Computed values

When Ta2NiB2 (P4/mbm) is calculated with DFT-r2SCAN, the width of the hyperbolic range of photon energy is 0.00 eV, the chroma C* is 1, the lightness L* is 74, the redness a* is 1, the yellowness b* is 0.0 and the least plasma energy over polarisations is 3.63 eV.
When Sc3HfO4 (Cmmm) is calculated with DFT-r2SCAN, the density is 7.04 g/cm³, the energy above competing phases is 345 meV/atom, the cohesive energy is 6.60 eV/atom and the states at Fermi level is 0.39 per eV per atom.
When Ir2B (P63/mmc) is calculated with rev-vdW-DF2, the energy of formation is -0.1 eV/atom.
We ran DFT-r2SCAN on Zr3BiN (Cmcm) and found that its energy of formation is -1.0 eV/atom.
We ran r²SCAN+rVV10 on RbCdGeAs2 (P-1) and found that its density-of-states mass of the electrons is 0.60 mₑ, its density-of-states mass of the holes is 1.89 mₑ, its electrons' least distance to the next band, among the states near their edge is 0.39 eV, its electron mass in the lightest direction is 0.26 mₑ, its electron mass in the heaviest direction is 1.26 mₑ and its distance from the electrons' edge to the other spin's is 0.00 eV.
We ran DFT-HSE06 on Cu2ZnGeSe2S2 (C2) and found that its energy of formation is -0.5 eV/atom.
We ran HSE06+D3 on In2Te5 (C2/c) and found that its calculated band gap is 1.2 eV.
When the (211) surface of Bi3In5O12 (Ia-3d) is calculated with DFT-r2SCAN, the surface energy is 0.9 J/m2.
When LiSr3Tl (Cmcm) is calculated with DFT-PBEsol, the calculated band gap is 0.0 eV.
When TlTbCl4 (C2/c) is calculated with r²SCAN+rVV10, the energy of formation is -2.2 eV/atom.
We ran HSE06, on the structure from r²SCAN+rVV10, of the electrons alone, at long wavelengths on Ga2Te5 (I4/m) and found that its birefringence in HSE06 is 0.659 and its refractive index in HSE06 is 3.549.
When ordered Mg0.8Zn0.2Se (R3m) is calculated with Boltzmann equation in r²SCAN, the share of the lattice thermal conductivity that is tunnelling between modes at 300 K by the Boltzmann equation in r2SCAN is 0.92 %, the ratio of the best direction's lattice thermal conductivity to the worst's at 300 K by the Boltzmann equation in r2SCAN is 1.41, the lattice thermal conductivity in its worst direction at 300 K by the Boltzmann equation in r2SCAN is 11.01 W/(m K), the mean width of the phonons, as a share of their frequency, in r2SCAN at 300 K is 0.8 % and the mean lattice thermal conductivity at 300 K by the Boltzmann equation in r2SCAN is 14.02 W/(m K).
We ran DFT-r2SCAN on Sr5Si2P (I4/mcm) and found that its shear modulus is 26 GPa and its Young's modulus is 63 GPa.
We ran isotropic Eliashberg theory in r²SCAN on ScZr5N6 (C2/m) and found that its superconducting temperature by isotropic Eliashberg theory is 7.4 K.
When ordered Mg0.75Zn0.25O (Pm-3m) is calculated with r²SCAN+rVV10, the calculated Kane energy of the transition across the least direct gap is 9.51 eV.
When KCdScTe3 (Cmcm) is calculated with r²SCAN+rVV10, the energy of formation is -1.1 eV/atom.
When PbAl2S4 (Cccm) is calculated with r²SCAN+rVV10, the bulk modulus is 46 GPa.
We ran r²SCAN+rVV10, harmonic on Si2Se (Cmcm) and found that its lowest optical phonon at Γ (negative if imaginary) by r2SCAN is 62 cm⁻¹, its highest phonon at Γ without the LO shift by r2SCAN is 530 cm⁻¹, its lowest phonon among the waves that double the cell (negative if imaginary) by r2SCAN is 24 cm⁻¹, its most imaginary phonon (negative, or 0 if there is none) by r2SCAN is 0 cm⁻¹, its top of the phonon spectrum by r2SCAN is 530 cm⁻¹ and its mean phonon frequency by r2SCAN is 274 cm⁻¹.
We ran DFT-r2SCAN on Sr2LaSi4 (Immm) and found that its shear modulus is 42 GPa and its Young's modulus is 101 GPa.
We ran phonons at Γ and the response to a field (r²SCAN+rVV10) on stannite CuZn2GaSe4 and found that its static permittivity, as AMSET was given it is 10.2 and its polar phonon's effective energy is 30 meV.
We ran DFT-r2SCAN on the Ba2CuO2Cl(10-14) surface (R-3m) and found that its surface energy is 0.4 J/m2.
We ran DFT-PBEsol on ZnAlPS (R3m) and found that its energy of formation is -0.7 eV/atom.
We ran DFT-HSE06 on Na2MgSiO4 (Pc) (remark: without LO-TO splitting) and found that its top optical phonon is 957 cm-1.
We ran DFT-r2SCAN on the CaNiSn3(021) surface (Cmmm) (spin-restricted) and found that its work function is 3.8 eV.
When Gd3InN (Pm-3m) is calculated with DFT-r2SCAN, the density is 8.60 g/cm³, the energy above competing phases is -76 meV/atom, the cohesive energy is 4.93 eV/atom and the states at Fermi level is 0.31 per eV per atom.
When Cs4BaF6 (R-3c) is calculated with DFT-r2SCAN, the energy of formation is -3.2 eV/atom.
When ordered Ba0.8Ca0.2TiO3 (P4/mmm) is calculated with TASK, the calculated band gap is 2.5 eV.
When PbSi3O8 (P3221) is calculated with DFT-HSE06, the energy of formation is -2.3 eV/atom.
When ordered Mg0.4Zn0.6Se0.2S0.8 (Cm) is calculated with DFT-r2SCAN, the net moment is 0.0 μB/atom.
When Tc4Al11 (P-1) is calculated with DFT-r2SCAN, the volume is 15 Å³/atom.
When Cd3TeS2 (Fdd2) is calculated with AMSET without the carriers' screening of phonons (r²SCAN's bands fitted to HSE06's, with spin-orbit coupling), the share of polar phonons in the pure crystal's scattering of electrons at 600 K is 96 %, the ratio of the best axis's peak power factor with electrons at 600 K by AMSET to the worst axis's at that doping is 1.0, the peak power factor with electrons at 600 K by AMSET along the best axis is 3.9 μW/(cm K²), the conductivity with 10¹⁹ electrons per cm³ at 600 K by AMSET is 147 S/cm and the mobility with 10¹⁹ electrons per cm³ at 600 K by AMSET is 92 cm²/(V s).
We ran Boltzmann equation in r²SCAN on orthorhombic zinc germanium dinitride and found that its share of the lattice thermal conductivity that is tunnelling between modes at 300 K by the Boltzmann equation in r2SCAN is 0.32 %, its ratio of the lattice thermal conductivity in r2SCAN at 300 K in the best direction to that in the worst is 1.07, its lattice thermal conductivity in r2SCAN at 300 K in the worst direction is 61.88 W/(m K), its mean width of the phonons, as a share of their frequency, in r2SCAN at 300 K is 0.7 % and its mean lattice thermal conductivity at 300 K by the Boltzmann equation in r2SCAN is 63.95 W/(m K).